First-principles data

## HfZr3S8 (space group I-42m), at 1 GPa
r²SCAN results
directionally averaged hole effective mass (harmonic mean): 0.511 mₑ

## Ca3Mg3N4 (space group P2/m)
GGA-PBE results
remark: doubtful
directionally averaged hole effective mass (harmonic mean): 1.754 mₑ

## ordered In0.25Ga0.75Se0.625S0.375 (space group P3m1), uniaxial [11-20] strain of +1.6%
DFT-LDA results
directionally averaged hole effective mass (harmonic mean): 0.172 mₑ

## elpasolite cesium silver bismuth chloride
GGA-PBE results
directionally averaged hole effective mass (harmonic mean): 0.464 mₑ

## InGaAlP3 (space group P3m1)
DFT-LDA results
directionally averaged hole effective mass (harmonic mean): 0.236 mₑ

## TiSi2C3 (space group P3m1)
GGA-PBE results
remark: doubtful
directionally averaged hole effective mass (harmonic mean): 0.796 mₑ

## Li2NbBiO6 (space group R3), under uniaxial strain of +2% in the [0001] direction, other dimensions fixed
LAK results
directionally averaged hole effective mass (harmonic mean): 1.897 mₑ

## ordered Al0.5Ga0.5BN2 (space group Amm2), uniaxial [001] strain of -2%
r²SCAN results
directionally averaged hole effective mass (harmonic mean): 0.617 mₑ
energy difference ΔE with respect to the unstrained lattice: 4.462 meV/atom
uniaxial stress σ (positive in tension): -8.340 GPa

## W2Se3Te (space group P3m1), +1% biaxial strain in the (0001) plane
optB88-vdW results
directionally averaged hole effective mass (harmonic mean): 0.962 mₑ
energy difference ΔE with respect to the unstrained lattice: 2.666 meV/atom
average in-plane stress (σxx + σyy)/2 (tensile > 0): 1.860 GPa

## cubic aluminum phosphide, (001)-plane biaxial strain: +1.6%
DFT-LDA results
directionally averaged hole effective mass (harmonic mean): 0.352 mₑ

## germanium telluride, ultrathin sheet
RPBE results
directionally averaged hole effective mass (harmonic mean): 0.203 mₑ

## Pb2Bi2O5 (space group P21/c)
SCAN results
remark: doubtful
directionally averaged hole effective mass (harmonic mean): 1.127 mₑ

## MgCd3Te4 (space group Amm2)
r²SCAN results
directionally averaged hole effective mass (harmonic mean): 0.263 mₑ

## zinc-blende cadmium sulfide
TPSS results
directionally averaged hole effective mass (harmonic mean): 0.319 mₑ
expt.: CdS (wurtzite, P63mc): hole mass 0.8 m_e

## ordered BaTe0.25Se0.75 (space group Pm-3m)
DFT-LDA results
directionally averaged hole effective mass (harmonic mean): 0.370 mₑ
Hill-averaged shear modulus GH: 23.56 GPa
Young's modulus (Voigt–Reuss–Hill average): 59.59 GPa
elastic tensor component C11: 102.7 GPa
elastic tensor component C12: 11.98 GPa

## ordered LiTa0.5Nb0.5O3 (space group P4/m)
GGA-PBEsol results
directionally averaged hole effective mass (harmonic mean): 1.726 mₑ
Hill-averaged shear modulus GH: 103.0 GPa
Young's modulus (Voigt–Reuss–Hill average): 253.1 GPa
elastic tensor component C11: 248.1 GPa
elastic tensor component C12: 110.9 GPa

## TiGeSi2O8 (space group Immm), ε_biax = +2% in the (100) plane, all other strains zero
r²SCAN results
directionally averaged hole effective mass (harmonic mean): 1.608 mₑ
average in-plane stress (σxx + σyy)/2 (tensile > 0): 10.17 GPa

## beta-Si3N4 (space group P63/m)
DFT-LDA results
directionally averaged hole effective mass (harmonic mean): 0.976 mₑ

## CaMgCd2Cl8 (space group P2/m), +3.38% [010]/[100] shear strain
PBEsol+D3(BJ) results
remark: doubtful
directionally averaged hole effective mass (harmonic mean): 1.561 mₑ

## ordered In0.25Al0.75P0.5As0.5 (space group Pmm2), (010)-plane biaxial strain: -1.5%
GGA-PBE results
directionally averaged hole effective mass (harmonic mean): 0.266 mₑ

## Re3S4Cl (space group P-1), ε_biax = +3% in the (001) plane, all other strains zero
DFT-LDA results
directionally averaged hole effective mass (harmonic mean): 1.021 mₑ

## ordered SnSe1.25S0.75 (space group P3m1)
vdW-DF-C09 results
directionally averaged hole effective mass (harmonic mean): 0.703 mₑ

## CuBiO2 (space group Immm), (010)-plane biaxial strain: -0.75%
vdW-DF-C09 results
remark: doubtful
directionally averaged hole effective mass (harmonic mean): 1.355 mₑ

## ordered AlSe0.625S0.375 (space group P3m1)
DFT-LDA results
directionally averaged hole effective mass (harmonic mean): 0.443 mₑ